## Ni3PdGe4 (Pm, no. 6)
PET-OMat-S (machine-learned potential) results
formation energy per atom: -0.3 eV atom⁻¹

## GaAl4Sb5 (R3m, no. 160)
PET-OMat-S (machine-learned potential) results
formation energy per atom: -0.1 eV atom⁻¹

## Si3C2Ge (Cm, no. 8)
vdW-DF-cx results
remark: doubtful: it includes the strain energy of another functional's geometry
formation energy per atom: 0.2 eV atom⁻¹

## SnGe7 (P3m1, no. 156)
DFT-LDA results
formation energy per atom: 0.0 eV atom⁻¹

## Rb2PbCdI6 (P4/mmm, no. 123)
DFT (PBEsol) results
formation energy per atom: -1.1 eV atom⁻¹

## Cu2CrNb2O8 (C2/c, no. 15)
PBE+U results
formation energy per atom: -2.2 eV atom⁻¹

## GaBP2 (P-4m2)
PBEsol+D3(BJ) results
formation energy per atom: -0.2 eV atom⁻¹

## TaNbC2 (Fd-3m, no. 227)
DFT (PBEsol) results
remark: doubtful: it includes the strain energy of another functional's geometry
formation energy per atom: -0.7 eV atom⁻¹

## Mo2Ta2CN3 (P3m1, no. 156)
DFT (PBE) results
formation energy per atom: -0.6 eV atom⁻¹

## Ga3AlAs3P (Pm)
PET-OMat-S (machine-learned potential) results
formation energy per atom: -0.4 eV atom⁻¹

## GeSi4C5 (R3m)
SevenNet-l3i5 (machine-learned potential) results
formation energy per atom: 0.5 eV atom⁻¹

## In2Ga3AlSb6 (P3m1, no. 156)
DFT-LDA results
remark: doubtful: it includes the strain energy of another functional's geometry
formation energy per atom: -0.1 eV atom⁻¹